Simulation summary

Calculations on Co₅Nb₂NiTi₂ (P4/mmm) (uniaxial [110] strain of +0.75%) with GGA-PBE yield a density of electronic states g(E) within roughly 0.2 eV on either side of the Fermi level of 1.083 states/eV per atom, a spin polarization near the Fermi level of 13.98 %, a maximum spin magnetic moment on a single atom of 1.137 μB, an energy relative to the unstrained structure of 0.458 meV atom⁻¹ and a tension-positive uniaxial stress of 1.470 GPa.
Calculations on SeTe₃W₂ (P3̄m1) (ordering with P3̄m1 symmetry, 20% of pairs unlike) with optB88-vdW (remark: doubtful) yield a directional harmonic mean hole mass ⟨1/m_h*⟩⁻¹ of 0.677 m0.
Calculations on PdPtGeSi (Pm) (+0.5% biaxial strain in the (001) plane) with GGA-PBE yield a mean atomic volume of 16.2 A^3/atom.
With RPBE, we obtain for SiTa (Fm3̄m) a density of electronic states g(E) within roughly 0.2 eV on either side of the Fermi level of 0.596 states/eV per atom and a mean Fermi speed of 6.397 10⁵ m/s.
Calculations on chalcopyrite CdSb₂Sn (ε_biax = +1.5% in the (001) plane) with GGA-PBE yield a theoretical E_g of 0.00 eV.
With GGA-PBE, we obtain for GeSiW (I4mm) (ε_biax = -1% in the (001) plane) a mean atomic volume of 14.3 A^3/atom.
Calculations on TaNb3As2Sb2 (Cm) with MACE-MPA-0 (machine-learned potential) yield a G_Hill of 81.03 GPa, a Hill Young's modulus E_H of 208.0 GPa, a ν_VRH of 0.283, a longitudinal wave velocity of the polycrystalline aggregate of 5.434 km s⁻¹, a transverse wave speed c_T in a polycrystalline solid of 2.988 km s⁻¹ and an elastic Debye temperature θ_D of 368.3 K.
Calculations on CrFeP₂ (P3̄m1) with MACE-MPA-0 (machine-learned potential) yield an E_form of -0.44 eV/atom.